DFT results

When AlBP$_{2}$ (space group #156) is calculated with HSE06@PBE, the computed E$_{g}$ is 1.09 eV.